Calculations on CuSiO3 (Pmma) with SevenNet-l3i5 (machine-learned potential) (remark: not the ground state; doubtful: it includes the strain energy of another functional's geometry) yield a formation energy of -1.81 eV/atom.
Calculations on LuRh3B2 (P6/mmm) with DFT (r2SCAN) yield a N(E) within ~0.4 eV of E_F of 0.350 states/eV per atom.
With DFT (r2SCAN), we obtain for the (110) surface plane of cubic aluminum nitride (AlN) (No. 216) (4.7 Å thin film) an ionization energy of 5.32 eV. Experiment gives AlN (P63mc) an ionisation energy of 9.5 eV (air-exposed epitaxial film, unchanged after sputter and anneal, synchrotron ARUPS).
Calculations on the (010) surface of AgGaAsBr (Cc) (12.5 Å film) with WC (remark: doubtful: it includes the strain energy of another functional's geometry) yield a surface energy per unit area of 0.22 J/m².